formula  symmetry  case  functional  computed band gap [eV]
intermetallic YTi₂  No. 166  constrained to the YSc₂ lattice  HSE06  0.00
CAl₄Cl₆O  No. 160  -  RS-DDH  4.42